r2SCAN+rVV10 run on GaN(10-10), with one NH2 on each top Ga and one H on each top N, Cl atom (no bond to the surface; accepting 5 H bonds from N) of reacted HCl (split into Cl (with no bond to the surface) and H (on N)), coverage 1.01 per nm² (remark: other products may be lower) finished: d_min(H···A) for H-bonds accepted from N = 2.08 angstrom, height h above the top non-H atom of the adsorbate-free slab = 1.0 angstrom
G0W0@ωB97X-D3(BJ)//ωB97X-D3(BJ) run on gaseous SnFBr2, name: dibromofluorotin (remark: not checked against measurements) finished: negative of the energy of occupied level 1 relative to vacuum, counted from the highest, degenerate levels grouped = 9.8 eV, negative of the energy of occupied level 2 relative to vacuum, counted from the highest, degenerate levels grouped = 11.2 eV, negative of the energy of occupied level 3 relative to vacuum, counted from the highest, degenerate levels grouped = 11.5 eV, negative of the energy of occupied level 4 relative to vacuum, counted from the highest, degenerate levels grouped = 11.7 eV, negative of the energy of occupied level 5 relative to vacuum, counted from the highest, degenerate levels grouped = 12.0 eV, negative of the energy of occupied level 6 relative to vacuum, counted from the highest, degenerate levels grouped = 12.4 eV
HSE06 run on zinc-blende Si0.5Ge0.5, v_Si-Sn_Ge complex, an ordered alloy, charge 0, spin 1, about C3v symmetry, nucleus: Si with 4 Ge at 2.39 to 2.41 Å, 2.4 Å from the atom with the most spin, mean of 6 alike (remark: the ground state is unsure; probably depends on the cell's size; the isotropic part lacks core polarization) finished: weakest principal silicon-29 hyperfine coupling = -0.78 MHz, intermediate-magnitude principal value of the ²⁹Si hyperfine tensor = -1.40 MHz, largest-magnitude principal value of the ²⁹Si hyperfine tensor = -8.33 MHz
r2SCAN+rVV10 on rescaled rev-vdW-DF2 geometries run on Rh in place of one Ir atom 4.6 Å below the stepped Ir(211) surface (remark: the same calculation in rev-vdW-DF2 missed its lab check on pure metals) finished: Rh-for-Ir substitution energy vs. solid rhodium and iridium = -0.08 eV